Simulation summary

RPBE//r2SCAN+rVV10 run on F-adsorbed Al(100) (θ = 18.9 F/nm², initially adsorbate-free surface), reaction F(g) → F(surface), 1.27 nm² cell (remark: r2SCAN+rVV10 missed its lab check; a rebuilt layer, which a real surface needn't reach) finished: mean reaction energy (from zero up to this coverage) = -5.25 eV
(RPA+rSE)@PBEsol//r2SCAN+rVV10 run on initially bare Si0.5Ge0.5(100), with buckled dimers (p(2×2)), after adsorbing 1.6 HF per nm², reaction HF(g) → HF(surface, split or whole), 1.23 nm² cell (remark: r2SCAN+rVV10 missed its lab check on metals; one random arrangement of the alloy) finished: mean reaction energy (from zero up to this coverage) = -2.77 eV
HSE06//r2SCAN+rVV10 run on rearranged F-bearing amorphous SiO₂ surface in which 2.1 O atoms per nm² have each been replaced by 2 F, reaction O(surface) + 2 HF(g) → 2 F(surface) + H2O(g), 1.45 nm² cell (remark: not checked against measurements; one patch of a glass that a learned potential made) finished: mean reaction energy (from zero up to this coverage) = -1.03 eV, mean reaction energy (from 1.4 per nm² up to this coverage) = -0.81 eV
(RPA+rSE)@PBEsol//r2SCAN+rVV10 run on initially bare amorphous Al₂O₃ slab with 7.2 O/nm² removed and 2 Cl added in place of each, reaction O(surface) + 2 HCl(g) → 2 Cl(surface) + H2O(g), 1.11 nm² cell (remark: not checked against measurements; a rebuilt layer, which a real surface needn't reach; one patch of a glass that a learned potential made) finished: mean reaction energy (from zero up to this coverage) = -0.49 eV